Computed values

| compound | symmetry | functional | reflectance at 450 nm [%] | reflectance at 550 nm [%] | reflectance at 633 nm [%] | reflectance at 650 nm [%] |
|---|---|---|---|---|---|---|
| Mg2Ir3PdSi4 | P-4m2 | r²SCAN | 58 | 56 | 59 | 60 |
| Ca2Pd2In3 | C2/m | r²SCAN | 50 | 57 | 59 | 60 |
| Ca2PdSi | R3m | r2SCAN+rVV10 | 37 | 49 | 65 | 67 |
| Ba6Rh2Au | C2/m | r²SCAN | 39 | 38 | 41 | 41 |